Calculated properties

1. Sn$_2$CrTe$_2$F$_2$ in P$\bar{4}$m2, +3% biaxial strain parallel to (001): PET-OMat-S (machine-learned potential) (remark: not the ground state) cell volume per atom 24 Å^3/atom